Calculated properties

Calculations on the elementary step NiO(acac)* → O* + Ni(acac)* over Ni(111) (acac: acetylacetonate) with harmonic transition-state theory on r2SCAN+rVV10//rev-vdW-DF2 (remark: the same calculation in rev-vdW-DF2 missed its lab check on barriers) yield a 200 °C forward rate constant, log10(k/s⁻¹) of 8.7, a 300 °C forward rate constant, log10(k/s⁻¹) of 9.5, a 400 °C forward rate constant, log10(k/s⁻¹) of 10.0 and a log10 of the reverse rate constant in s⁻¹ at 300 °C, per site at unit coverages of 10.7. With B3LYP-D4/C-PCM with 12 explicit outer waters, we obtain for [Ti(NO3)(OH)(H2O)4]²⁺(aq) (pentagonal bipyramidal, singlet, ligand bound by 2 O; ligand, in any protonation state: nitrate) a dav(Ti–O_ligand) of 2.170 Å, an average Ti–O(hydroxide) bond length of 1.778 Å, a mean titanium–oxygen distance for inner-sphere water ligands of 2.056 Å, a nHB donated to outer-shell waters of 8 and a number of H-bonds accepted by the solute from the outer waters of 2. With r2SCAN on HSE06 geometries, we obtain for P on Si's site next to interstitial H in α-quartz SiO2 (space group P3221) (charge +1, spin 1/2, about C1 symmetry, nucleus: O with 2 Si at 1.61 to 1.63 Å, 2.85 Å from the atom with the most spin) (remark: this charge is never the stable one) a ¹⁷O quadrupolar coupling constant CQ of -4.93 MHz and a Voronoi spin population of the atom of 0.018 electrons. Calculations on a Cl atom (in Cl3Hf; bonded to Hf, and to Al of the surface) of reacted HfCl4 (split into Cl3Hf (on Al and O) and Cl (on Al)) on bare a-Al2O3 (coverage 0.90 per nm²) with r2SCAN on r2SCAN+rVV10 geometries (remark: one small patch, and a learned potential made the glass; other products may be lower) yield a Bader effective charge of chlorine in the ground state of -0.72 e, a q_Bader(Cl) with the core hole (hole charge included) of 0.03 e and a change in adsorbate Bader electron population from the ground state to the core-hole state (overestimates electron transfer) of 0.18. Calculations on a 3-atom Mo cluster on bare tetragonal W2N(001), of the β-Mo2N type (lowest flat-lying form) with DFT-PBEsol (remark: the surface is metastable, as it has a lower form) yield a closest Mo···Mo contact within the cluster of 2.50 Å, a shortest adsorbate–N(surface) distance of 1.98 Å, a cluster charge by Bader (QTAIM) partitioning of 0.16 e, a net spin magnetization of the cluster by Hirshfeld partitioning of 0.7 Bohr magnetons and an E_adh (vs. isolated cluster at its as-adsorbed geometry, positive if bound) of 12.06 eV. With rev-vdW-DF2, we obtain for the reaction Ru(EtCp)(dmpd)* → Ru(cyclo[C(CH2CH2)CHCHCHCH])(dmpd)* + H* on Ru(10-11) (dmpd: 2,4-dimethylpentadienyl) (remark: this method missed its lab check) an activation energy (Ea) relative to the adsorbed reactant state of 0.88 eV and a TS energy vs. gas-phase reactant of -0.92 eV. With CCSD(T)//ωB97X-D3(BJ), we obtain for the gas-phase dissociative electron attachment e⁻ + SnH2(tBu) → SnH(tBu)⁻ + H (remark: not checked against measurements) a reaction threshold energy from thermochemistry at 0 K of 0.90 eV. With ωB97M-V//ωB97X-D3(BJ), we obtain for bond cleavage in isolated C2H5⁻ giving CH3⁻ + CH2 (parent molecule: ethyl radical) (remark: not checked against measurements; more diffuse functions might bind the anion more; the ion is at best metastable) a dissociation energy (T = 0 K) of 3.98 eV. With ωB97M-V//ωB97X-D3(BJ), we obtain for F atom loss from gaseous RhF(CO)3 to form Rh(CO)3 (remark: not checked against measurements) a bond dissociation energy (BDE) at 0 K of 4.32 eV. Calculations on the gas-phase dissociative electron attachment e⁻ + SbH2(NEtMe) → SbH2 + NEtMe⁻ with r2SCAN-D4//ωB97X-D3(BJ) (remark: not checked against measurements) yield a reaction threshold energy from thermochemistry at 0 K of 1.26 eV. With harmonic transition-state theory on rev-vdW-DF2, we obtain for the reaction MoO(OH)Br2* + H* → MoOBr2* + H2O* on the Mo(110) surface (remark: this method missed its lab check on barriers; only an estimate, as no saddle converged; further bonds break past the saddle) a log10 of the forward rate constant in s⁻¹ at 200 °C, per site at unit coverages of -1.6, a log10 of the forward rate constant in s⁻¹ at 300 °C, per site at unit coverages of 1.0, a log10 of the forward rate constant in s⁻¹ at 400 °C, per site at unit coverages of 2.8 and a log10 of the reverse rate constant in s⁻¹ at 300 °C, per site at unit coverages of 12.3. Calculations on the reaction Zr-O + H2O → Zr-OH + H-O of one molecule with one Zr-O bond in amorphous phase of Zr2Al2O7 (at one 2.38 Å bond picked as typical, with the attacked Zr bonded to 7 O, and the leaving O to 1 Al and 3 Zr at angles of 87°, 90° and 129° to the bond) with rev-vdW-DF2 on r2SCAN+rVV10 geometries (remark: the same calculation in r2SCAN+rVV10 missed its lab check on reaction energies; a learned potential made the glass; other bonds change too; the search is unsure in glasses with a metal; the molecule splits at another bond first; the attacked bond doesn't fully break) yield an overall reaction energy from the free gas molecule and guest-free glass to the product (negative if downhill) of 1.58 eV. Calculations on gaseous BH(OMe)2 (name: dimethoxyborane) with ωB97M-V//ωB97X-D3(BJ) yield a cation energy change on optimisation from the neutral molecule's geometry of -0.35 eV. With optB88-vdW//rev-vdW-DF2, we obtain for cyclo[C(CH2)CHCHCHCH] adsorbed on Rh(211) (remark: the same calculation in rev-vdW-DF2 missed its lab check) an Ead (negative = bound) of -3.58 eV and an E_f (vs. CH4(g), H2(g)) of 4.19 eV. Calculations on the gas-phase reaction Zr(NiPr2)(OMe)3 → Zr(OMe)3 + NiPr2 with ωB97M-V//PBE0-D3(BJ) (remark: not checked against measurements) yield a reaction enthalpy for bond cleavage at 298 K of 354.8 kJ mol⁻¹, a G(products) − G(reactants) at 298 K and 1 bar of 297 kJ mol⁻¹, a G(products) − G(reactants) at 500 K and 1 bar of 255 kJ mol⁻¹ and a G(products) − G(reactants) at 700 K and 1 bar of 212 kJ mol⁻¹. With DFT (LDA), we obtain for Sr-doped polar orthorhombic HfO2 (Pca2₁) with Sr on 3.12% of cation sites and charge-compensating vacancies on 1.56% of O sites (clamped to the polar phase's (001) plane at -1% biaxial strain, in its own lowest orientation, one quasi-random Hf31SrO63 cell) (remark: not checked against measurements) a smallest of the three pseudocubic lattice parameters of 4.932 Å, an intermediate pseudo-cubic cell parameter of 5.055 Å and a longest cell edge in the pseudocubic setting of 5.141 Å. With r2SCAN+rVV10, we obtain for the reaction Ge2H5* → GeH2* + GeH3* (decomposition of an adsorbed fragment; the group's GeH3 moves to a surface Si atom that is two bonds from its site, and its Ge atom bonds to a surface Si atom that is three or more bonds from its site) at the two atoms of one dimer (Si-Ge2H5 and Si-H) on otherwise clean Si(001)-(2×1) surface (2.36 nm² cell) (remark: not checked against measurements; other bonds change too; the surface rearranged as it relaxed) an energy change of the reaction of -0.34 eV. Calculations on the reaction W(CO)6 → W(CO)5* + CO* at a full inhibitor layer of butanethiol (bound by BuSH → C4H9S* + ½ H2; 5.6 per nm²) on pristine (100) surface of TiN (1.78 nm² cell, gas at 10 Pa) with transition-state theory on rev-vdW-DF2//r2SCAN+rVV10 (remark: not checked against measurements; from a constrained structure, not a true saddle; its electronic state is in doubt; the inhibitors move aside, over an unknown barrier; the reference layer relaxed to a lower form; with estimated vibrations) yield a log10 of the first-order rate constant for reaction of the adsorbed species, in s⁻¹, at 250 °C of -45.1. With PBEsol on r2SCAN geometries, we obtain for interstitially incorporated Al in amorphous Y2O3 (charge +1, mean over cells) (remark: not checked against measurements; a learned potential made the glass; charge or spin leaves the guest in some cells; a saddle is unconfirmed; a lower path may be missing) an Em for migration 10 Å away from the lowest-energy site of 3.25 eV. With PBE0-D3(BJ)//ωB97X-D3(BJ), we obtain for the dipolar dissociation (DD) channel e⁻ + AuCl(PH3) → Cl⁻ + [Au(PH3)]⁺ + e⁻ (gas phase) (remark: not checked against measurements) a reaction threshold energy from thermochemistry at 0 K of 7.47 eV. Calculations on gaseous GaMe(OH2) (name: aqua(methyl)gallium) with r2SCAN-D4//ωB97X-D3(BJ) (remark: not checked against measurements) yield an IP_vert of 7.19 eV and an adiabatic ionisation potential (AIP) of 6.82 eV. With DFT-r2SCAN, we obtain for an O atom (bonded to 3 In at 2.06 to 2.16 Å) in In2O3 (amorphous) (defect-free, quenched sample 4) (remark: such values missed their lab check; a learned potential made the glass) a ¹⁷O C_Q of 4.37 MHz and a quadrupolar asymmetry of 0.60. Calculations on single-layer Ga2Se3 with an α-In2Se3-type structure (at +2% biaxial strain, in a form that is polar, but stacked as AbBaC, on the polar form's lattice) with DFT-PBEsol (remark: not checked against measurements) yield a relative energy (polar phase set to zero) of 6.99 meV per 5-atom cell. With DFT-r2SCAN, we obtain for the fcc Ir(111) / 12.1 S atoms per nm² / fcc Ir(111) junction (listed from the bottom up, close-packed rows parallel, the two leads aligned) (remark: an idealized interface) a net charge per unit area of the S from Bader analysis of -3.1 e/nm².